{"compound": "NiOsSb4", "space_group": "P2/m, #10", "method": "DFT-r2SCAN", "remark": "the magnetic order is undecided", "largest atomic moment [μB]": 0.38, "magnetisation [T]": 0.00, "size of the spin polarisation at Fermi level [%]": 0.00, "lead of parallel spins over the best other order [meV per magnetic atom]": -1}
{"compound": "Pt5AgAs", "space_group": "P4/mmm, #123", "method": "DFT-r2SCAN", "shear modulus [GPa]": 55, "Young's modulus [GPa]": 152}
{"compound": "SrV2O5", "space_group": "Pmmn, #59", "method": "DFT-HSE06", "calculated least direct gap [eV]": 3.29}
{"compound": "FeB-type HfSi", "system": "(210) slab, sites: 1", "method": "RPA, on RPBE's structures", "adsorption energy of H in the RPA [eV]": -0.10}
{"compound": "ScCrO3", "space_group": "Pnma, #62", "method": "DFT-r2SCAN", "formation energy [eV per atom]": -3.13}
{"compound": "Sr3Zr2O7", "space_group": "Fmm2, #42", "system": "(010) slab", "method": "DFT-r2SCAN", "ionization potential [eV]": 4.64}
{"compound": "Al4V2O9", "space_group": "P-3c1, #165", "method": "r2SCAN+U", "largest atomic moment [μB]": 1.53, "magnetisation [T]": 0.00, "lead of parallel spins over the best other order [meV per magnetic atom]": -2}
{"compound": "Cs2PbO2", "space_group": "P-1, #2", "system": "gap: G0W0", "method": "G₀W₀@r2SCAN", "calculated least direct gap by G0W0, before the exciton [eV]": 3.44}